Q: What does HSE06 hybrid DFT give for Fr2NaH3 in I4/mmm?
A: The calculated band gap is 3.27 eV.

Task: estimate the EAM (force field) result for TaW₅ in Cmmm (under uniaxial strain of -3.6% in the [001] direction).
Answer: energy relative to the unstrained cell 24.48 meV/atom and uniaxial stress, positive in tension -13.23 GPa

Task: estimate the N12 result for Ga₂AlNP₂ in Imm2.
Answer: mean electron mass 0.15 m_e

Q: What does DFT (PBEsol) give for BaCdMgTe₃ in Cmcm?
A: The bulk modulus is 34 GPa.

Task: estimate the DFT-LDA result for AlTlBiAsTe₄ in P2/m.
Answer: bulk modulus 45 GPa

Task: estimate the HSE06 hybrid DFT result for 33R-SiC in R3m (-1.5% biaxial strain in the (0001) plane).
Answer: calculated smallest direct gap 4.121 eV
When unstrained SiC (3C, F-43m) is measured, the smallest direct gap is 6.0 eV (298 K).

Task: estimate the DFT (PBEsol) result for Ir₂GaAl in P4/mmm.
Answer: energy of formation -0.65 eV/atom

Task: estimate the DFT (PBEsol) result for Zn₄SSe₂Te in I4̄2m.
Answer: energy of formation -0.62 eV/atom